Calculated properties

RbPbAsO4 [P21/m] / G0W0 with spin-orbit coupling / calculated band gap 5.16 eV